Calculated properties

Mo4S4SeTe3 [P3m1], -0.5% biaxial strain in the (0001) plane; rev-vdW-DF2; energy difference ΔE with respect to the unstrained lattice 0.752 meV/atom; mean biaxial stress (tension positive) -1.051 GPa
HfZr₂GeO₈ [I-4], (001) biaxial strain, ε = -0.5%; DFT-PBEsol; energy difference ΔE with respect to the unstrained lattice 0.959 meV/atom; mean biaxial stress (tension positive) -2.574 GPa
TaCo₃ [R-3m], +4.5% [0001] uniaxial strain; EAM (force field); energy difference ΔE with respect to the unstrained lattice 19.15 meV/atom; uniaxial stress σ (positive in tension) 11.20 GPa
GeBi₄Te₇ [P-3m1], -1.5% [0001] uniaxial strain, lateral dimensions fixed; rev-vdW-DF2; energy difference ΔE with respect to the unstrained lattice 1.347 meV/atom; uniaxial stress σ (positive in tension) -0.668 GPa
MgCdHg3ZnTe6 [P1], +1.2% uniaxial strain along [010]; DFT (LDA); energy difference ΔE with respect to the unstrained lattice 0.603 meV/atom; uniaxial stress σ (positive in tension) 0.526 GPa
Ta₃Mo₅ [Pmmm], (010) biaxial strain, ε = +3%; EAM (force field); energy difference ΔE with respect to the unstrained lattice 32.04 meV/atom; mean biaxial stress (tension positive) 9.852 GPa
zinc-blende CdSe [F-43m], +3% uniaxial strain along [001], other dimensions held; PET-OMat-S (machine-learned potential); energy difference ΔE with respect to the unstrained lattice 4.700 meV/atom; uniaxial stress σ (positive in tension) 1.645 GPa
ZrNCl, nanosheet, in-plane uniaxial ε = -0.75%, ⊥ shortest lattice translation; SevenNet-0 (machine-learned potential); energy difference ΔE with respect to the unstrained lattice 0.319 meV/atom; uniaxial membrane stress (negative in compression) -0.702 N/m
Nb2CN [P4/mmm], +3% shear strain between [001] and [110]; PET-OMat-S (machine-learned potential); energy difference ΔE with respect to the unstrained lattice 3.043 meV/atom; stress in shear 2.910 GPa
TaNbO₅ [Pmm2], [100], [001] shear strain component = +2.25%; DFT-PBEsol; energy difference ΔE with respect to the unstrained lattice 1.247 meV/atom; stress in shear 1.288 GPa
W₂MoO₉ [P-3m1], +3% [0001] uniaxial strain; DFT-PBEsol; energy difference ΔE with respect to the unstrained lattice 7.005 meV/atom; uniaxial stress σ (positive in tension) 5.767 GPa
GaHg [P2₁3], +1% [001] uniaxial strain; PET-OMAD-S (machine-learned potential); energy difference ΔE with respect to the unstrained lattice -4.962 meV/atom; uniaxial stress σ (positive in tension) -1.142 GPa
Mg₂Zn₃O₅ [Imm2], +2% [100] uniaxial strain; MACE-MPA-0 (machine-learned potential); energy difference ΔE with respect to the unstrained lattice 1.796 meV/atom; uniaxial stress σ (positive in tension) 2.280 GPa
FeGa₃ [P4₂/mnm], +3% biaxial strain parallel to (001), zero out-of-plane strain; DFT-PBE (remark: doubtful); energy difference ΔE with respect to the unstrained lattice 19.84 meV/atom
Cd₂SeTe [R3m], (0001) biaxial strain, ε = -3%; vdW-DF2; energy difference ΔE with respect to the unstrained lattice 12.46 meV/atom; mean biaxial stress (tension positive) -1.865 GPa
Ti3Nb3Al2C4 [P-3m1], +1% biaxial strain in the (0001) plane; PET-OMAD-S (machine-learned potential); energy difference ΔE with respect to the unstrained lattice 2.654 meV/atom; mean biaxial stress (tension positive) 3.252 GPa
cubic K₃Bi [Fm-3m], +2% [110] uniaxial strain; DFT-r2SCAN; energy difference ΔE with respect to the unstrained lattice 0.823 meV/atom; uniaxial stress σ (positive in tension) 0.342 GPa
Ta₂O₅ [Cmmm], +2.25% biaxial strain parallel to (001), zero out-of-plane strain; DFT-PBE; energy difference ΔE with respect to the unstrained lattice 22.56 meV/atom; mean biaxial stress (tension positive) 11.06 GPa
rutile TiO₂, (001) biaxial strain, ε = -3%; Buckingham (force field); energy difference ΔE with respect to the unstrained lattice 27.63 meV/atom; mean biaxial stress (tension positive) -15.23 GPa
InBi [F-43m], +3% biaxial strain parallel to (110), zero out-of-plane strain; PET-OMat-S (machine-learned potential); energy difference ΔE with respect to the unstrained lattice 14.14 meV/atom; mean biaxial stress (tension positive) 1.832 GPa
NbCo2 [Fd-3m], +1% biaxial strain in the (111) plane; PET-OMat-S (machine-learned potential); energy difference ΔE with respect to the unstrained lattice 3.152 meV/atom; mean biaxial stress (tension positive) 3.857 GPa
Ni3Au3Sn2 [R-3m], +1% biaxial strain in the (10-10) plane; MACE-MPA-0 (machine-learned potential); energy difference ΔE with respect to the unstrained lattice 0.868 meV/atom; mean biaxial stress (tension positive) 0.857 GPa
Y₂PtPdBi₂ [R3m], [11-20], [1-100] shear strain component = +1.12%; DFT-PBEsol; energy difference ΔE with respect to the unstrained lattice 0.332 meV/atom; stress in shear 0.497 GPa
alpha-quartz SiO₂, (0001) biaxial strain, ε = +1%; PET-OMAD-S+D3(BJ) (machine-learned potential); energy difference ΔE with respect to the unstrained lattice 0.619 meV/atom; mean biaxial stress (tension positive) 0.791 GPa